Crystal	Case	Method	Remark	Transition level below conduction band (0/-1) [eV]	Transition level above valence band (0/-1) [eV]
interstitial O in a-InGaZnO₄ cooled at a rate of 270 K ps⁻¹	at a site where it rests at charge 0 as a peroxide ion, with O bonded to Zn at 2.00 Å, In at 2.07 Å, Ga at 2.30 Å, and O bonded to Ga at 1.95 Å, In at 2.31 Å, In at 2.56 Å	DFT-HSE06	a learned potential made the glass; not checked against measurements, and a related check on crystals missed; a single hole may be bound too weakly; one site in one model	0.74	1.86